DFT results

formula  symmetry  case  theory  electronic density of states near the Fermi level (within about 0.4 eV) [states/eV per atom]  degree of spin polarisation around EF [%]  largest local spin magnetic moment μ_spin [Bohr magnetons]
Sr2CaCoS6  P21/c  spins ferromagnetic  HSEsol  0.395  -50.26  0.230